First-principles data

When TaTi2C2Si (P-6m2) (+1.6% uniaxial strain along [11-20], other dimensions held) is calculated with AM05, the density of states within about 0.4 eV of the Fermi level is 0.361 states/eV per atom.
When Ti5Nb2N7 (C2/m) is calculated with r2SCAN meta-GGA, the volume is 9.9 Å³ per atom.
We ran GFN1-xTB (tight binding) on hcp ruthenium (P6_3/mmc) (+2% biaxial (0001) strain at constant perpendicular cell length) and found that its energy relative to the unstrained cell is 17.50 meV/atom and its mean in-plane stress, positive in tension is 8.983 GPa.
When NbWAsP3 (Cm) (under 16 GPa pressure) is calculated with DFT (PBE), the density of states within about 0.2 eV of the Fermi level is 0.350 states/eV per atom.
When Hf2S3Se (P3m1) is calculated with HSE06 hybrid DFT, the calculated smallest direct gap is 2.182 eV.
We ran PBE+D3(BJ) on WMoS4 (P-6m2) (-1.5% (0001) biaxial strain) and found that its volume is 16.9 Å³ per atom.
When monoclinic ZrO2 (P21/c) is calculated with DFT (PBEsol), the mean distance from the Zr site to its 7 nearest neighbours is 2.152 Å.
When ZrHfO4 (P-4m2) is calculated with PW91, the volume is 11.4 Å³ per atom.
When Na2FeCdAs2 (P-4m2) (spin polarization neglected) is calculated with DFT (PBEsol), the lattice constant a is 4.067 Å, the lattice constant c is 7.177 Å, the density is 5.094 g/cm³ and the mean distance to the nearest neighbour is 2.725 Å.
We ran DFT (PBE) on Zn2Ni3O5 (R-3m) (AFM, alternating (11-20) planes) and found that its net magnetic moment is 0.03 μB per atom.
When Pt2PdNiGe4 (Pm) (-3% axial strain in the [001] direction) is calculated with DFT (PBEsol), the density of states within about 0.2 eV of the Fermi level is 0.266 states/eV per atom, the energy relative to the unstrained cell is 5.935 meV/atom and the uniaxial stress, positive in tension is -4.000 GPa.
When Ni2HgGe (Fm-3m) is calculated with DFT (PBEsol) (remark: doubtful: the cell is unstable against strain in DFT), the elastic constant C11 is 169.7 GPa, the elastic constant C12 is 141.7 GPa and the elastic constant C44 is -32.55 GPa.
When a sheet of Ga6Se5S is calculated with DFT-LDA, the mean electron effective mass is 0.16 electron masses.
We ran MACE-MPA-0 (machine-learned potential) on MnFeIn4O8 (F-43m) (+1% (001) biaxial strain) (remark: not the ground state) and found that its volume is 13.9 Å³ per atom.
We ran DFT (PBE) on ZrNi3C4 (P6_3/m) and found that its largest spin moment on one atom is 0.000 μB.
We ran DFT (PBEsol) on LaScTa2O8 (Cm) (+1% axial strain in the [100] direction) and found that its mean electron effective mass is 1.51 electron masses.
We ran DFT (PBEsol) on zinc-blende indium antimonide (F-43m) and found that its Vickers hardness (empirical estimate) is 3.042 GPa, its longitudinal speed of sound in a polycrystal is 3.496 km/s, its transverse speed of sound in a polycrystal is 1.885 km/s and its elastic Debye temperature is 192.2 K. When it is measured, the microindentation hardness is 220 kgf/mm², the longitudinal speed of sound is 3.59 km/s (293 K), the transverse speed of sound is 1.91 km/s (293 K) and the Debye temperature is 200 K (calorimetric, limit at 0 K).
We ran DFT (PBEsol) on rock-salt scandium nitride (Fm-3m) and found that its Poisson's ratio (Hill average) is 0.191, its longitudinal speed of sound in a polycrystal is 9.978 km/s, its transverse speed of sound in a polycrystal is 6.164 km/s and its elastic Debye temperature is 905.2 K. When ScN (Fm-3m) is measured, the Debye temperature is 721 K.
When YSc5N6 (Pmmm) (-0.8% (001) biaxial strain) is calculated with PET-MAD-S 1.6 (machine-learned potential), the energy relative to the unstrained cell is 2.105 meV/atom and the mean in-plane stress, positive in tension is -3.615 GPa.
We ran DFT (PBEsol) on GeBiSbSe4 (I-4m2) (at 4 GPa) and found that its change in volume is -5.974 %.
When HfSeTe (P3m1) is calculated with PBE+D3(BJ), the density is 8.052 g/cm³, the mean distance to the nearest neighbour is 2.732 Å, the lattice constant a is 3.793 Å, the lattice constant c is 6.374 Å and the mean distance from the Hf site to its 6 nearest neighbours is 2.769 Å.
When LaPd2Sb2 (P4/nmm) (+0.5% (100) biaxial strain) is calculated with MACE-MPA-0 (machine-learned potential), the energy relative to the unstrained cell is 0.382 meV/atom and the mean in-plane stress, positive in tension is 0.515 GPa.
When FeNiBAs (Pm) (under 6 GPa pressure) is calculated with DFT (PBEsol), the density is 7.830 g/cm³, the mean distance to the nearest neighbour is 2.093 Å and the mean distance from the As site to its 9 nearest neighbours is 2.501 Å.
When Ge5Si2C (P3m1) (-1% (0001) biaxial strain) is calculated with PET-OMat-S (machine-learned potential), the energy relative to the unstrained cell is 2.093 meV/atom and the mean in-plane stress, positive in tension is -1.706 GPa.
We ran HSE06 hybrid DFT on CaMn2Te3 (P-3m1) (remark: not the ground state) and found that its net magnetic moment is 1.67 μB per atom.
When CdZnSi2O6 (R3) (+1.5% uniaxial strain along [1-100]) is calculated with DFT (PBEsol), the calculated smallest direct gap is 3.116 eV.
We ran HSE06@PBE on BiSbSe3 (Cc) (+2% biaxial (100) strain at constant perpendicular cell length) and found that its calculated band gap is 1.22 eV.
When Y2Sc2InN5 (I4/mmm) (-0.5% (001) biaxial strain) is calculated with DFT (PBE), the energy relative to the unstrained cell is 0.799 meV/atom and the mean in-plane stress, positive in tension is -1.800 GPa.
We ran DFT (PBE) on Si5GeP8 (Pm) and found that its formation energy is 0.06 eV per atom.
We ran PBE+D4 on Cs2LiGaH4F2 (C2/m) (uniaxial ε_[001] = +2%, ε⊥ = 0) and found that its mean electron effective mass is 0.60 electron masses.
When IrCoSi2 (P4/mmm) is calculated with DFT (PBE), the volume is 12.1 Å³ per atom.
We ran DFT (PBE) on WRhCo2 (P4/mmm) (on the lattice of TaRhCo2) and found that its mean distance to the nearest neighbour is 2.631 Å and its mean distance from the W site to its 12 nearest neighbours is 2.638 Å.